Simulation summary

formula & symmetry & functional & width of the energy range where the principal components of Re ε differ in sign [eV] & interband ε$_2$ averaged over 800–2500 nm \\
\hline
NbW$_2$ & P-3m1 & r²SCAN & 0.00 & 31 \\